Computed values

| crystal | symmetry | theory | remark | result |
|---|---|---|---|---|
| Ba(OH)2·H2O | Pm | PBEsol, quasi-harmonic to first order | - | mean linear thermal expansion at 300 K by PBEsol 22.7 10⁻⁶/K; mean Grüneisen parameter at 300 K by PBEsol 1.03; thermal pressure coefficient at 300 K by PBEsol 2.23 MPa/K |
| ErIr2Si2 | P4/nmm | PBE | 4f moments left out | magnetic moment 0.00 μB per atom |
| KVMoO6 | Cm | r²SCAN+rVV10 | - | magnetic moment 0.00 μB per atom |
| Ti7CrFe8 | Pm-3m | PBEsol | - | magnetic moment 0.00 μB per atom |
| RbGe3AsS5 | P1 | r²SCAN+rVV10 | - | magnetic moment 0.00 μB per atom |
| SmSF | P4/nmm | PBE | - | shear modulus 51 GPa; Young's modulus 132 GPa |
| cubic Ca2Si | - | diffusion Monte Carlo on cohesion (with LDA's fixed nodes) | - | cohesive energy by diffusion Monte Carlo 3.22 eV per atom |
| Hf2Re2SiH5 | P4/nmm | r2SCAN | - | density 13.29 g/cm³; energy above competing phases 125 meV/atom; cohesive energy 4.70 eV/atom; states at Fermi level 0.32 per eV per atom |
| skutterudite RhP3 | - | r2SCAN | - | volume 16.2 Å³ per atom |
| LaUPt4 | F-43m | PBE | - | largest atomic moment 2.39 μB; magnetisation 0.28 T; size of the spin polarisation at Fermi level 82 %; lead of parallel spins over the best other order 44 meV per magnetic atom |
| LiCrH2O | Imm2 | r2SCAN | - | density 2.73 g/cm³; energy above competing phases 208 meV/atom; cohesive energy 3.39 eV/atom |
| CuCrCl4 | P4/mmm | r2SCAN | - | magnetisation μ0M in r2SCAN 0.00 T |